Formula & Symmetry & Functional & Calculated smallest direct gap [eV] \\
\hline
tetragonal AgZn2GaTe4 & I-42m & N12 & 0.771 \\
monoclinic ordered CdS0.25Se0.75 & C2/m & HSE06 & 0.548 \\
monoclinic PNO2F6 & C2/m & LDA & 3.918 \\
trigonal CsK2F3 & P-3m1 & CAM-B3LYP & 10.92 \\
trigonal Ge2In2S5 & P-3m1 & LDA & 0.684 \\
tetragonal AgHg2AlSe4 & I-42m & PBEsol & 0.186 \\
C10H6N4O4 & Fmmm & v2-sregTM & 2.041 \\
rhombohedral ordered BiSbS0.5Te2.5 & R3m & PBEsol0 & 1.259 \\